First-principles data

Crystal; System; Theory; Remark; Mean effective coordination number of Zn; Mean bond length of Zn [Å]; Mean Bader charge of Zn [e]; Shortest distance from Zn to O vacancy [Å]; Mean change in the bond vectors far from the dopants [Å]
freestanding (001)-oriented monoclinic Hf0.5Zr0.5O2 (P21/c) thin film with a thickness of 6 cation layers; Hf and Zr in alternate planes, 2×1 cell, bare, doped with 1 Zn for Hf and 1 O vacancy per 53 Å² cell, dopants in the outermost cation layer at the face with the lower vacuum level before doping; r2SCAN+rVV10; not checked against measurements; 3.3; 1.943; 1.29; 3.04; 0.01